DFT results

initial complex of Co(CH$_{2}$CHCH$_{2}$)(CO)$_{3}$ with AlH(CH$_{3}$)$_{2}$ on the gas-phase ligand-exchange pathway to CoH(CO)$_{3}$ + Al(CH$_{2}$CHCH$_{2}$)(CH$_{3}$)$_{2}$, singlet spin state; ωB97X-D3(BJ); aluminum–carbon distance for the bond that the reaction forms: 3.07 Å; bond order (Mayer) of the Al–C bond formed on going from reactants to products: 0.04
post-reaction complex of the ligand exchange W(CH3)6 + AlCl3 → W(CH3)5Cl + Al(CH3)Cl2 in the gas phase, spin-zero state; ωB97X-D3(BJ); aluminum–carbon distance for the bond that the reaction forms: 1.93 Å; bond order (Mayer) of the Al–C bond formed on going from reactants to products: 1.13
intermediate of the gas-phase ligand exchange Ir(EtCp)(CO)2 + AlCl3 → IrCl(CO)2 + Al(EtCp)Cl2, spin multiplicity 1, containing both the breaking and the forming bonds; ωB97X-D3(BJ); aluminum–carbon distance for the bond that the reaction forms: 2.02 Å; bond order (Mayer) of the Al–C bond formed on going from reactants to products: 0.95